DFT results

formula & system & functional & remark & energy relative to the polar Pca21 film [meV per formula unit] \\
\hline
Al/Nb co-substituted Pca2₁ HfO$_2$ (Al on 6.25% of cation sites, Nb on 6.25% of cation sites) & -2% biaxial strain relative to the polar phase's (001) plane, lowest-energy orientation for this phase, one Hf$_{28}$Al$_2$Nb$_2$O$_{64}$ SQS cell & r²SCAN+rVV10 & not checked against measurements & -13.5 \\
antipolar orthorhombic (Pbca) HfO2 with Ce on 6.25% of the cation sites & clamped to the polar phase's (001) plane at +3% biaxial strain, in its own lowest orientation, one quasi-random Hf30Ce2O64 cell & PBEsol & not checked against measurements & -20.4 \\
HfO$_2$ in the orthorhombic Pbcn structure with 6.25% La and 6.25% Nb substitution on the cation sublattice & 0% biaxial strain relative to the polar phase's (001) plane, lowest-energy orientation for this phase, one Hf$_{28}$La$_2$Nb$_2$O$_{64}$ SQS cell & r²SCAN+rVV10 & not checked against measurements & 68.5 \\
tetragonal P42/nmc HfO$_2$ with N occupying 3.12% of anion sites and compensating V_O on 1.56% of O sites & epitaxially constrained to the polar phase's 0% biaxially strained (001) plane, in its own most stable orientation, Hf$_{32}$O$_{61}$N$_2$ cell & LDA & the same calculation in r2SCAN+rVV10 missed its lab check; the tetragonal cell is distorted, and is tetragonal only on average & 54.7 \\
monoclinic (P21/c) ZrO2 with Zn on 3.12% of the cation sites and compensating vacancies on 1.56% of the O sites & clamped to the polar phase's (111) plane at +2% biaxial strain, in its own lowest orientation, one quasi-random Zr31ZnO63 cell & HSE06 on r²SCAN+rVV10 geometries & not checked against measurements & -14.2 \\
polar orthorhombic Hf$_{0.5}$Zr$_{0.5}$O$_2$ (space group 29) with cation-site Ba at 3.12% and compensating O vacancies on 1.56% of the O sublattice & +2% biaxial strain relative to the polar phase's (001) plane, lowest-energy orientation for this phase, one Zr$_{16}$Hf$_{15}$BaO$_{63}$ SQS cell & LDA & not checked against measurements & -14.9 \\
polar orthorhombic (Pca21) Hf0.5Zr0.5O2 with uncompensated vacancies on 1.56% of the O sites & clamped to the polar phase's (001) plane at 0% biaxial strain, in its own lowest orientation, one quasi-random Hf16Zr16O63 cell & LDA & not checked against measurements & 0.0 \\
Hf$_{0.5}$Zr$_{0.5}$O$_2$ + 6.25 at.% La + 6.25 at.% Ta (cation basis), orthorhombic Pbca, antipolar & +2% biaxial strain relative to the polar phase's (001) plane, lowest-energy orientation for this phase, one Hf$_{14}$Zr$_{14}$La$_2$Ta$_2$O$_{64}$ SQS cell & HSE06 on r²SCAN+rVV10 geometries & not checked against measurements & -4.8 \\